Rh₅NiIn₆(001) (P2/m, monoclinic), 20.5 Å slab by vdW-DF3-opt1 => density of states within about 0.2 eV of the Fermi level 0.457 states/eV per atom
Sc₂ZrN₃ (P3̄m1, trigonal) by PBEsol => density of states within about 0.2 eV of the Fermi level 0.172 states/eV per atom
Ta₃Au₂(001) (I4/mmm, tetragonal), 15.2 Å slab by LDA => density of states within about 0.2 eV of the Fermi level 0.761 states/eV per atom
ThCuAsO(100) (P4/nmm, tetragonal), 5.9 Å slab by r2SCAN => density of states within about 0.2 eV of the Fermi level 0.253 states/eV per atom
Sc3AuIn2 (P4/mmm) by r2SCAN => density of states within about 0.2 eV of the Fermi level 0.684 states/eV per atom
La8CuSn2 (P-1), (010) surface, 19.3 Å film by r2SCAN => density of states within about 0.2 eV of the Fermi level 0.946 states/eV per atom
MoRh2Zn (P4/mmm) by r2SCAN => density of states within about 0.2 eV of the Fermi level 0.582 states/eV per atom, mean Fermi velocity 5.589 10⁵ m/s
Pd2AsTe (P21/c), (010) surface, 9.7 Å film by AM05 => density of states within about 0.2 eV of the Fermi level 0.577 states/eV per atom